alpha-PbO2, chromium-on-lead substitution, 1 in 8 by PBEsol → substitution energy -2.86 eV
Sr2Ir3CuGe4 [C222, No. 21], aluminum-on-germanium substitution (site 1 of 3), 1 in 12 by PBEsol → substitution energy -0.30 eV
GaAl2P2Sb [Imm2, No. 44], tin-on-antimony substitution, 1 in 5 by HSE06 (remark: doubtful: it includes the strain energy of another functional's geometry) → substitution energy 1.48 eV
Mg2Zn3Se2Te3 [Cm, No. 8], aluminum-on-zinc substitution (site 1 of 3), 1 in 9 by PBEsol+D3(BJ) (remark: doubtful: it includes the strain energy of another functional's geometry) → substitution energy 1.18 eV
Y8GeP3Te4 [R-3m], Br substituting for Te (site 1 of 2), 1 in 8 by PET-OMat-S (machine-learned potential) → substitution energy 0.22 eV
InAl3P2As2 [P3m1], Te substituting for P (next to 1 Al and 3 In), 1 in 18 by MACE-MPA-0 (machine-learned potential) → substitution energy 0.44 eV
In4Ga4PSb7 [Pm, No. 6], germanium-on-gallium substitution (site 1 of 4), 1 in 8 by PET-OMat-S (machine-learned potential) → substitution energy 0.73 eV
VPd5As [P4/mmm, No. 123], zinc-on-palladium substitution (11-fold site), 1 in 20 by PBEsol → substitution energy 0.74 eV
Ca5Cu2Cd [Fmmm, No. 69], lanthanum-on-calcium substitution (9-fold site), 1 in 20 by r2SCAN → substitution energy 0.14 eV
Sr3PtSn3 [P-1, No. 2], sodium-on-strontium substitution (15-fold site), 1 in 12 by PBEsol → substitution energy 1.36 eV
eta-carbide Nb3Cr3C, hafnium-on-niobium substitution, 1 in 12 by PBEsol → substitution energy -0.05 eV
Bi3SbSeTe5 [R3m], S substituting for Se, 1 in 4 by HSE06+D3(BJ) → substitution energy -0.01 eV
ordered chalcopyrite ZnSnP2, copper-on-zinc substitution, 1 in 8 by PET-OMAD-S+D3(BJ) (machine-learned potential) → substitution energy 0.67 eV
Fe6CoPd [R-3m, No. 166], manganese-on-iron substitution (next to 1 Co, 10 Fe and 3 Pd), 1 in 24 by r2SCAN → substitution energy -0.01 eV
In5GaAs5Sb [Cm], S substituting for As (site 1 of 5), 1 in 15 by PET-OMAD-S (machine-learned potential) → substitution energy -0.51 eV
Ba2Au2SnAs [P-6m2, No. 187], germanium-on-arsenic substitution, 1 in 4 by r2SCAN → substitution energy 1.07 eV
marcasite-type RuN2, indium-on-ruthenium substitution, 1 in 8 by OFR2 (remark: doubtful: it includes the strain energy of another functional's geometry) → substitution energy 0.99 eV
Ge8SSe7 [Pm], As substituting for Se (site 3 of 5), 1 in 14 by r2SCAN (remark: doubtful: it includes the strain energy of another functional's geometry) → substitution energy 1.36 eV
Ag3In4Sn [P3m1], Pb substituting for Sn, 1 in 4 by r2SCAN (remark: doubtful: the cells may differ in a second way, such as a distortion that only some of them made, so their differences needn't come from the stated change) → substitution energy -0.13 eV
Ni3Pb2S2 [R-3m], Ga substituting for Ni, 1 in 12 by HSE06 (remark: doubtful: it includes the strain energy of another functional's geometry) → substitution energy 1.54 eV
Sr2Ni4SnAs3 [P-4m2], Bi substituting for Sn, 1 in 4 by HSE06 → substitution energy 0.46 eV
TiS2 [I41/amd, No. 141], manganese-on-titanium substitution, 1 in 8 by HSE06 (remark: doubtful: it includes the strain energy of another functional's geometry) → substitution energy 3.00 eV
In3Al2N3P2 [Cm, No. 8], zinc-on-indium substitution (site 2 of 3), 1 in 9 by PET-OMat-S (machine-learned potential) → substitution energy 0.09 eV
Nb3Te4 [P63/m], S substituting for Te (6-fold site), 1 in 16 by PBEsol → substitution energy -1.15 eV
HfSnS3Se [P-1], Cl substituting for Se, 1 in 4 by vdW-DF2 (remark: doubtful: it includes the strain energy of another functional's geometry) → substitution energy -0.59 eV
Sc4PdNi2Cu [R-3m, No. 166], cadmium-on-palladium substitution, 1 in 4 by vdW-DF3-opt1 (remark: doubtful: it includes the strain energy of another functional's geometry) → substitution energy 1.64 eV
Ca4Al6O13 [I-43m], Y substituting for Ca, 1 in 8 by PBEsol → substitution energy 0.73 eV
α′-Ga2S3 [Cc, No. 9], gold-on-gallium substitution (site 1 of 2), 1 in 24 by BEEF-vdW (remark: doubtful: it includes the strain energy of another functional's geometry) → substitution energy 3.31 eV
YScInN3 [Pmmn, No. 59], germanium-on-indium substitution, 1 in 8 by LDA (remark: doubtful: it includes the strain energy of another functional's geometry) → substitution energy 1.20 eV
TaB2 [P-3m1, No. 164], nickel-on-tantalum substitution, 1 in 18 by r2SCAN+rVV10 → substitution energy 1.09 eV
Ca4Pd2N [I4/mmm, No. 139], fluorine-on-nitrogen substitution, 1 in 5 by r2SCAN+rVV10 → substitution energy -4.27 eV
Cd4Zn2S3Te3 [P3m1, No. 156], gallium-on-cadmium substitution (site 2 of 4), 1 in 12 by PBEsol → substitution energy 0.91 eV